First-principles data

According to DFT-r2SCAN, monoclinic CoCuLa4 (P21/m, No. 11) has a real part ε1 of the complex permittivity for 633 nm light of -7.2 and an imaginary permittivity ε″ at 633 nm of 20.
At the DFT-r2SCAN level, monoclinic Au8In2Pd (C2/m, No. 12) shows a shortest Au–In bond length of 2.83 Å, a shortest Pd–Au bond length of 2.84 Å and a dNN(Au–Au) of 2.87 Å.
At the DFT-r2SCAN level, Sr28In11 (Imm2) shows a μ_0M_s of 0.007 T and a spin polarization ratio at the Fermi level of 93 %.
At the DFT-r2SCAN level, orthorhombic Ga2Ni5Rh (Pbam, No. 55) shows a formation energy per atom of -0.28 eV atom⁻¹.